Computed values

Compound, Case, Method, Remark, Result
S_Ti at the (011) twin boundary in C54 TiSi2, "substituting on the most open Ti site, one solute atom per 1.13 nm², with a the shortest axis and c the longest", DFT-r2SCAN, not checked against measurements, E_seg relative to a substitutional site in bulk TiSi2 (negative if bound) -0.67 eV
P substituting for Si at the coincidence interface of C54 TiSi2(001) with Si-terminated 3C-SiC(111), "one solute atom in 0.59 nm², cells matched 3:7 at the surfaces, in-plane twist 10.7°, SiC strains 1.6% and 1%, abc setting ordered shortest to longest", DFT-PBEsol, "not checked against measurements; an idealized interface, with no sites tried inside the SiC", energy of the solute at its most stable segregation site minus that on a substitutional site in bulk TiSi2 -0.05 eV
S_Si substitutional defect at the coherent heterointerface of C54 TiSi2(001) and α-quartz SiO2(0001) (O-terminated), "one solute atom in 0.59 nm², cells matched 1:1 at the surfaces, in-plane twist 0.1°, SiO2 strains -2.9% and -3.4%, abc setting ordered shortest to longest", DFT-r2SCAN, "not checked against measurements; an idealized interface, with no sites tried inside the SiO2", energy of the solute at its most stable segregation site minus that on a substitutional site in bulk TiSi2 -0.85 eV
Al substituting for Ti at the coincidence interface of C54 TiSi2(001) with Ta-terminated WC-type TaN(0001), "one solute atom in 1.38 nm², cells matched 7:19 at the surfaces, in-plane twist 4.2°, TaN strains -1.2% and -1.8%, abc setting ordered shortest to longest", DFT-PBEsol, "not checked against measurements; an idealized interface, with no sites tried inside the TaN", energy of the solute at its most stable segregation site minus that on a substitutional site in bulk TiSi2 -1.88 eV
S substituting for Ti at the coincidence interface of C54 TiSi2(001) with bcc Ta(110), "substituting for Ti 0.3 Å from the interface plane, one solute atom per 1.18 nm², matched at 6:15 surface cells, rotated by 10.7°, Ta strained by 1.6% and 0.2%, with a the shortest axis and c the longest", DFT-r2SCAN, "not checked against measurements; an idealized interface, with no sites tried inside the Ta", E_seg relative to a substitutional site in bulk TiSi2 (negative if bound) -1.99 eV